Calculated properties

thermal ALD of MoSi2 on Mo/Si-terminated tetragonal MoSi2(110) from MoOCl4, then Si3H8, doses: 10 Pa for 2 s then 100 Pa for 10 s, with 5 s purges
functional: a mean-field microkinetic model on rev-vdW-DF2 (worse than guessing on published processes)
remark: this model missed its lab check; some by-products' volatility is assumed; no growth of MoSi2, with solid SiO2 favoured; that may be false, as this functional puts deposition too far uphill
net Mo growth per cycle (400 °C): 0.00 atoms/nm²
net Si growth per cycle (400 °C): 0.00 atoms/nm²

Mo thermal ALD on Mo(111) with Mo(N(CH3)2)4 as the precursor and CH3OH as the co-reactant, doses: 10 Pa for 2 s then 100 Pa for 10 s, with 5 s purges
functional: a mean-field microkinetic model on RPBE//rev-vdW-DF2 (worse than guessing on published processes)
remark: this model missed its lab check; the model has no sink for the precursor's carbon, so any that stays limits growth; saturation is unsure, as dense layers rebuild the surface; no growth of Mo, with solid C favoured; that may be false, as this functional puts deposition too far uphill
net Mo growth per cycle (100 °C): 0.00 atoms/nm²
net Mo growth per cycle (200 °C): 0.00 atoms/nm²

thermal ALD of Mo2N on Mo/N-terminated β-Mo2N(001) from Mo(N(CH3)2)4, then H2, then NH3, doses: 10 Pa for 2 s then 100 Pa for 10 s then 100 Pa for 10 s, with 5 s purges
functional: a mean-field microkinetic model on rev-vdW-DF2 (worse than guessing on published processes)
remark: this model missed its lab check; the model lacks some of a nitride's states, so a lack of growth may be false; the model has no sink for the precursor's carbon, so any that stays limits growth; saturation is unsure, as dense layers rebuild the surface; no growth of Mo2N, with solid C favoured; that may be false, as this functional puts deposition too far uphill
net Mo growth per cycle (100 °C): 0.00 atoms/nm²
net N growth per cycle (100 °C): 0.00 atoms/nm²